- fluorinated m-HfO2(-111) at a coverage of 18.3 F atoms nm⁻², surface Hf atom (bonded to 3 F and 4 O; 2.7 Å below the surface's top heavy atom; one of 3 alike): r2SCAN on r2SCAN+rVV10 geometries (remark: the surface is metastable, as it has a lower form) ground-state Bader charge of Hf 2.69 e, Bader charge on core-ionised Hf, counting the hole's positive charge 2.86 e